{"compound": "YIrP2", "space_group": "I-4m2", "method": "DFT (PBEsol)", "calculated density [g cm⁻³]": 8.032, "average nearest-neighbor distance [Å]": 2.457, "lattice parameter along the a axis [Å]": 3.833, "lattice parameter c [Å]": 9.654, "⟨d⟩ from the Ir site to its 4 NNs [Å]": 2.295}